{"compound": "the reaction HCOOH* + I* → HCOO* + HI* on Mo(110) precovered with 5.3 I per nm²", "system": "1.12 nm² cell", "method": "rev-vdW-DF2", "remark": "the layer rearranges into a higher form than its reference, and a lower one may exist", "stretched O-H bond length in the TS geometry (bond breaking) [Å]": 2.13, "forming H-I bond distance at the TS [Å]": 1.68, "TS imaginary mode frequency with a frozen slab (absolute value) [cm-1]": 66, "q_ads(TS), net Bader charge [e]": -0.73, "ZPE(TS) − ZPE(reactant state) [eV]": -0.14}
{"compound": "H2O2* → OOH* + H* on Rh(111) with 2.5 Me-amd per nm²", "system": "1.57 nm² cell, Me-amd: N,N'-dimethylacetamidinate", "method": "rev-vdW-DF2", "remark": "a reactant or product has no intact minimum", "stretched O-H bond length in the TS geometry (bond breaking) [Å]": 1.51, "TS imaginary mode frequency with a frozen slab (absolute value) [cm-1]": 440, "q_ads(TS), net Bader charge [e]": -0.39, "ZPE(TS) − ZPE(reactant state) [eV]": -0.19}
{"compound": "reaction HCOOH* → HCOO* + H* on Ru(0001) precovered with 1.3 DMPD per nm²", "system": "1.59 nm² cell, dmpd: 2,4-dimethylpentadienyl", "method": "rev-vdW-DF2", "stretched O-H bond length in the TS geometry (bond breaking) [Å]": 1.34, "TS imaginary mode frequency with a frozen slab (absolute value) [cm-1]": 1048, "q_ads(TS), net Bader charge [e]": -0.42, "ZPE(TS) − ZPE(reactant state) [eV]": -0.18}
{"compound": "CH3CH2OH* → CH3CH2O* + H* on Ir(111) with 2.5 Me-amd per nm²", "system": "1.61 nm² cell, Me-amd: N,N'-dimethylacetamidinate", "method": "rev-vdW-DF2", "stretched O-H bond length in the TS geometry (bond breaking) [Å]": 1.39, "TS imaginary mode frequency with a frozen slab (absolute value) [cm-1]": 964, "q_ads(TS), net Bader charge [e]": -0.24, "ZPE(TS) − ZPE(reactant state) [eV]": -0.19}
{"compound": "H2O* → OH* + H* on Al/Rh-terminated RhAl(110) with 3.0 preadsorbed AlCl per nm²", "system": "surface cell area 1.01 nm²", "method": "rev-vdW-DF2", "remark": "the search may have missed a lower arrangement of the layer", "stretched O-H bond length in the TS geometry (bond breaking) [Å]": 1.37, "TS imaginary mode frequency with a frozen slab (absolute value) [cm-1]": 1068, "q_ads(TS), net Bader charge [e]": -0.54, "ZPE(TS) − ZPE(reactant state) [eV]": -0.18}